{"compound": "(Al, Mo) co-doped anatase TiO2 (2 Al_Ti + 1 Mo_Ti in 8 f.u.)", "system": "lowest-energy configuration found, zero stress, space group Cm, ideal anatase axes with a ≤ b", "method": "PBEsol on r²SCAN+rVV10 geometries", "remark": "not checked against measurements", "mean Born effective charge of Mo along a [e]": 6.58, "mean Born effective charge of Mo along b [e]": 6.73, "mean Born effective charge of Mo along c [e]": 7.20, "mean Born effective charge of O along a [e]": -2.83, "mean Born effective charge of O along b [e]": -2.83, "mean Born effective charge of O along c [e]": -2.55}